Calculated properties

Task: estimate the LDA result for a rutile-based superlattice of TiO2 and GeO2 layered parallel to the (110) plane (2 and 2 cation planes in turn, stress-free) (remark: not checked against measurements).
Answer: energy relative to 0.5 rutile TiO2 + 0.5 rutile GeO2 24.4 meV per formula unit